Calculated properties

An ultrathin sheet of FeBr₂ (iron(II) bromide) was studied in LDA, where its work function Φ equals 5.39 eV.

Mg₆SSe₅ (Cm) was studied in PET-MAD-S 1.6 (machine-learned potential), where its Debye temperature from elastic constants equals 270.5 K.

Within r²SCAN, Co2Pd2Si3Ge (Pm) is found to have a density of electronic states g(E) within roughly 0.4 eV on either side of the Fermi level of 0.340 states/eV per atom.

Within PBE, WGe₂ (tungsten digermanide) (I4/mmm) is found to have a second-order elastic constant C33 of 352.5 GPa, a second-order elastic constant C44 of 139.4 GPa, an isotropic Poisson ratio (VRH) of 0.194, a polycrystalline longitudinal sound velocity of 5.442 km/s, a S-wave velocity of the polycrystalline material of 3.353 km/s and a Debye temperature from elastic constants of 442.4 K.

Within PBEsol, AgPd (P3m1) (4 + 4 superlattice) (remark: doubtful) is found to have a density of electronic states g(E) within roughly 0.4 eV on either side of the Fermi level of 0.884 states/eV per atom.

MoNbSe₂S₂ (Pm) (2:2 superlattice) was studied in r2SCAN+D3(BJ), where its ρ_calc equals 5.788 g/cc, its mean nearest-neighbor separation equals 2.481 Å, its unit-cell edge length a equals 5.752 Å, its unit-cell edge length b equals 3.323 Å, its c equals 12.49 Å and its cell angle beta (conventional cell) equals 98.94 °.

CuAu-ordered Ga2SbAs (P-4m2) (1 + 1 superlattice) was studied in PET-OMAD-S (machine-learned potential), where its volume per atom equals 25.5 Å³/atom.

Within PBEsol, Cu₂RbCsS₄ (Amm2) (1:1 superlattice) is found to have a formation energy of -0.58 eV/atom.

Within PBE, W (tungsten) is found to have a ρ_calc of 18.90 g/cc, a mean nearest-neighbor separation of 2.758 Å, a unit-cell edge length a of 3.185 Å and an average bond length from W to its 8 closest atoms of 2.758 Å. Measurements on it find a density of 19.25 g/cm³ (near STP) and a = 3.165 Å (α, bcc, 298 K).

Within LDA, LaSrGe₄ (P6/mmm) (1:1 superlattice) is found to have a volume per atom of 23.4 Å³/atom.

Within rev-vdW-DF2, Nb₂S₂TeSe (R3m) (2:2 superlattice) is found to have a formation energy of -0.95 eV/atom.

Ga₃In₃P₂As₂Sb₂ (Pmm2) (1:1 superlattice) was studied in PET-MAD-S 1.6+D3(BJ) (machine-learned potential), where its formation energy equals -0.29 eV/atom.

Within LDA, Al₄Ni₃CoSi₄ (P2₁/m) (4:4 superlattice) is found to have a volume per atom of 13.5 Å³/atom.

Within PBE, MoVN₂ (P3̄m1) is found to have a ρ_calc of 7.724 g/cc, a mean nearest-neighbor separation of 2.101 Å, a unit-cell edge length a of 2.812 Å, a c of 5.489 Å and an average bond length from V to its 6 closest atoms of 2.075 Å.

PtNiPdFe (P4/mmm) (1:1 superlattice) was studied in MACE-MPA-0 (machine-learned potential), where its formation energy equals -0.11 eV/atom.

Within MACE-MPA-0 (machine-learned potential), Pt₂Ni (Fm3̄m) is found to have a volume per atom of 16.0 Å³/atom.

Within r2SCAN+D3(BJ), an ultrathin sheet of SnSSe (remark: doubtful: it includes the strain energy of another functional's geometry) is found to have a formation energy of -0.44 eV/atom.

Within PBEsol, Ti2Ni2SiGe (R3m) (2 + 2 superlattice) is found to have a volume per atom of 14.3 Å³/atom.

Within HSEsol, an ultrathin sheet of MgCl₂ (magnesium chloride) (bilayer, parallel stacking, Cl over Mg) is found to have a valence band maximum below the vacuum level of 9.20 eV.

SnZnCu₂Se₂S₂ (C2) (1:1 superlattice) was studied in PBEsol, where its volume per atom equals 21.0 Å³/atom.

ScLiSeS (P3m1) (2:2 superlattice) was studied in PET-MAD-S 1.6 (machine-learned potential), where its volume per atom equals 22.5 Å³/atom.

α-magnesium was studied in PBE, where its density of electronic states g(E) within roughly 0.4 eV on either side of the Fermi level equals 0.404 states/eV per atom.

AgAuCu2Sn2 (P4/mmm) (2 + 2 superlattice) was studied in PBEsol, where its volume per atom equals 17.7 Å³/atom.

NaInSe2 (I-42d) was studied in PBE0, where its calculated energy band gap equals 3.05 eV.

SnZrSe₂S₂ (Cmmm) (3:3 superlattice) was studied in PBEsol, where its formation energy equals -0.78 eV/atom.

Within HSE06@PBE, an ultrathin sheet of GaInSeTe (bilayer, parallel stacking, Se over Te) is found to have a calculated smallest direct gap of 1.893 eV.

Within AM05, anti-CdI2-type silver subfluoride is found to have a calculated energy band gap of 0.00 eV. Experimentally, Ag2F (P-3m1) has a band gap of 0 eV (hexagonal, a metal, no gap).

A sheet of SnS2 was studied in HSEsol, where its calculated energy band gap equals 2.34 eV.

Pt₃Co₃MoFe (P4̄m2) (1:1 superlattice) was studied in PBE, where its total magnetic moment per atom equals 0.90 μB per atom.

Within PET-MAD-S 1.6+D3(BJ) (machine-learned potential), GaAlIn₂Sc₂N₆ (Pmm2) (1:1 superlattice) is found to have a volume per atom of 10.8 Å³/atom.

Within PBEsol, Ni₂PdPt₃CoFe (Pmm2) (1:1 superlattice) (remark: doubtful: it includes the strain energy of another functional's geometry) is found to have a formation energy of -0.07 eV/atom.

PdNiSi₂ (P2₁/m) was studied in MACE-MPA-0 (machine-learned potential), where its GH equals 66.46 GPa, its VRH-averaged elastic modulus E equals 174.9 GPa and its highest Γ-point phonon frequency of the simulation cell equals 352.3 1/cm.